Simulation summary

According to r²SCAN+rVV10, a free-standing (111) slab of monoclinic (P21/c) HfO₂ with 5 cation layers (6 H₂O(ads) per side per cell, cell area 49 Å²) (remark: not checked against measurements) has a spacing between cation layers 1 and 2 (counted from the surface, mean of both faces) of 2.814 Å and a spacing between cation layers 2 and 3 (counted from the surface, mean of both faces) of 2.819 Å. According to B2GP-PLYP-D3(BJ)//ωB97X-D3(BJ), loss of neutral InCl₂ on electron ionization of gaseous InCl₂(OCH₂CF₃) to leave a rearranged OCH₂CF₃⁺ cation and 2 free electrons (remark: not checked against measurements) has a thermochemical threshold energy at 0 K of 10.95 eV. According to RPBE-D3//r²SCAN+rVV10, hexafluoroacetylacetone (enol) adsorbed on bare amorphous InGaZnO4 (coverage 0.86 per nm², intact) (remark: not checked against measurements; one small patch, and a learned potential made the glass; at best metastable, as a reacted form is lower in r2SCAN+rVV10; a bond of the surface opens) has an adsorption energy (negative if bound) of -1.32 eV. According to RPBE//rev-vdW-DF2, surface decomposition of Mo(OH)Cl₄* to MoOCl₄* + H* on the Si termination of Mo₃Si(110) has an activation barrier from the adsorbed reactant of 1.21 eV. According to B2GP-PLYP-D3(BJ)//ωB97X-D3(BJ), gaseous BCl(OH)2 (name: chlorodihydroxyborane) (remark: not checked against measurements) has a vertical ionization energy of 12.07 eV and an adiabatic ionization energy of 11.36 eV. At the optB88-vdW//rev-vdW-DF2 level, CHCCHC(C)CHC_ads on ruthenium (10-11) (remark: the same calculation in rev-vdW-DF2 missed its lab check) shows a formation energy (against CH4(g) and H2(g)) of 6.56 eV. At the HSE06 on r²SCAN geometries level, an O atom (bonded to 1 In, 1 Ga and 2 Zn at 1.88 to 2.14 Å) in amorphous indium gallium zinc oxide with an atomic ratio of In:Ga:Zn = 1:4:1 (quenched structure 1, no defects) (remark: such values missed their lab check; a learned potential made the glass) shows a quadrupole coupling C_Q of ¹⁷O of -1.18 MHz. According to transition-state theory on r²SCAN+rVV10 with PBEsol's prefactor, one adsorbed Co atom on an Ti(0001) substrate (remark: this method missed its lab check on barriers; functionals disagree on its spin) has a rate per path of hopping in the easiest direction (25 °C) of 2.2e+10 s⁻¹ and a rate per path of hopping in the easiest direction (100 °C) of 5.9e+10 s⁻¹.